Formula & Symmetry & System & Method & Remark & Equilibrium E_a for Si-vacancy-assisted diffusion from the ground-state site, Ir-rich [eV] & Equilibrium activation energy Q for diffusion via Si vacancies in the Si-rich limit, measured from its lowest-energy site [eV] \\
\hline
IrSi & Pnma & dissolved Sn, rich limits set by the pure elements or spontaneous vacancies, ignoring other compounds & r2SCAN & this method missed its lab check; this route is in doubt & 3.15 & 5.23 \\